First-principles data

Formula	Functional	Remark	Result
P6/mmm LaCu2(0001) on P-3m1 Ge2Sb2Te5(0001)	r²SCAN+rVV10	this method failed a lab check: work of separation	W_sep 1.62 J/m^2
SnO(001)/cubic ZnS(100) stack	r²SCAN+rVV10	-	W_sep 0.57 J/m^2; shortest nearest-neighbour distance across the interface 2.86 Å; interface dipole Δ -0.97 eV
Pnma SnS(100) on R-3m Tl2O(0001)	r²SCAN+rVV10	-	W_sep 0.37 J/m^2; shortest nearest-neighbour distance across the interface 3.55 Å; interface dipole Δ 0.05 eV
polar orthorhombic ZrO2(100)/SrSe(100) stack	r²SCAN+rVV10	-	W_sep 0.61 J/m^2; shortest nearest-neighbour distance across the interface 2.44 Å; interface dipole Δ 0.31 eV
ScAlN2(100) [wurtzite (11-20)]/CdZnTe2(100) [zincblende (110)] stack	r²SCAN+rVV10	-	W_sep 0.73 J/m^2; shortest nearest-neighbour distance across the interface 2.18 Å; interface dipole Δ -2.02 eV
AgMg(110)–baddeleyite-structured HfO2(001) interface	r²SCAN+rVV10	this method failed a lab check: a work of adhesion's change between two substrates	W_sep 1.37 J/m^2; work of adhesion W_ad (at most 2γ_metal) 1.37 J/m^2; equilibrium contact angle 75 degrees
Rh(001)–Na2O(111) interface	r²SCAN+rVV10	this method failed a lab check: a work of adhesion's change between two substrates	W_sep 0.73 J/m^2; work of adhesion W_ad (at most 2γ_metal) 0.73 J/m^2; equilibrium contact angle 140 degrees
Ag2O(110)/SrCuAs(10-12) stack	r²SCAN+rVV10	-	W_sep 2.12 J/m^2; shortest nearest-neighbour distance across the interface 1.90 Å; interface dipole Δ 1.32 eV
Ag(111)–ZnF2(100) interface	r²SCAN+rVV10	this method failed a lab check: a work of adhesion's change between two substrates	W_sep 0.48 J/m^2; work of adhesion W_ad (at most 2γ_metal) 0.48 J/m^2; equilibrium contact angle 128 degrees
LaSF(001)/Ba3V2O8(0001) stack	r²SCAN+rVV10	-	W_sep 0.28 J/m^2; shortest nearest-neighbour distance across the interface 3.32 Å; interface dipole Δ 0.75 eV
ZnP2(001)/ferroelectric orthorhombic HfO2(100) stack	r²SCAN+rVV10	-	W_sep 0.95 J/m^2; shortest nearest-neighbour distance across the interface 2.03 Å; interface dipole Δ -0.27 eV
Cmc21 BaZnF4(010) on R-3m CdCN2(01-12)	r²SCAN+rVV10	-	W_sep 0.47 J/m^2; shortest nearest-neighbour distance across the interface 2.34 Å; interface dipole Δ -0.44 eV
PtTe2(0001)/Zr2Se(100) stack	r²SCAN+rVV10	-	W_sep 1.16 J/m^2; shortest nearest-neighbour distance across the interface 2.84 Å; ΔΦ (film relative to the substrate) 0.58 eV
AlInAs2(100) [zincblende (110)]/InAs(110) stack	r²SCAN+rVV10	-	W_sep 1.61 J/m^2; smallest atom-to-atom distance between the two slabs 2.46 Å; interface dipole Δ 0.18 eV
R-3 BaSnF6(10-10) on F-43m BeSe(100)	r²SCAN+rVV10	-	W_sep 0.77 J/m^2; shortest nearest-neighbour distance across the interface 1.47 Å; interface dipole Δ -0.72 eV
AlInP2(001) [zincblende (100)]/t-ZrO2(001) stack	r²SCAN+rVV10	-	W_sep 0.47 J/m^2; shortest nearest-neighbour distance across the interface 2.24 Å; interface dipole Δ 0.09 eV